DFT results

Compound  System  Theory  Remark  Mean E_ads per N from NH3(g) with release of 3/2 H2(g), negative for exothermic adsorption [eV]
layer of N adatoms on Si-terminated ZrSi2(021)  axes c < a < b, 9.8 N atoms/nm²  RPBE on rescaled rev-vdW-DF2 geometries  the same calculation in rev-vdW-DF2 missed its lab check on pure metals; the layer reconstructs the surface, and other reconstructions may be lower  0.33
layer of N adatoms on Al-terminated Al3Ti(110)  N coverage of 5.7 atoms/nm²  RPBE on rescaled rev-vdW-DF2 geometries  the same calculation in rev-vdW-DF2 missed its lab check on pure metals  0.02
N-adlayer-covered stepped Ru(10-15)  N coverage of 9.9 atoms/nm²  rev-vdW-DF2  this method missed its lab check on pure metals; metastable, as a structure with two adatoms bonded lies lower  0.27
a layer of atomic N on the Si-terminated C49-TiSi2(021) surface  axes a < c < b, 4.9 N atoms/nm²  rev-vdW-DF2  this method missed its lab check on pure metals; the real surface would probably be partly covered by its own adatoms  -0.41